Simulation summary

| compound | space group | functional | result |
|---|---|---|---|
| Ag₂BaGa₂ | No. 129 | r2SCAN | elastic constant (C11) 90.3 GPa; elastic constant (C12) 24.2 GPa; elastic constant (C13) 50.0 GPa; elastic constant (C33) 62.4 GPa; elastic constant (C44) 17.6 GPa; elastic constant (C66) 3.5 GPa |
| Co₄FeZn₂ | No. 65 | r2SCAN | interband ε2 (3 eV) 14; interband ε2 (5 eV) 5.4 |